Computed values

At the PBEsol+D3(BJ) level, a two-dimensional structure of InSiTeS<sub>2</sub> (remark: doubtful: it includes the strain energy of another functional's geometry) shows a mixing energy relative to isostructural InSiTe<sub>3</sub> and InSiS<sub>3</sub> sheets of 9.552 meV/atom.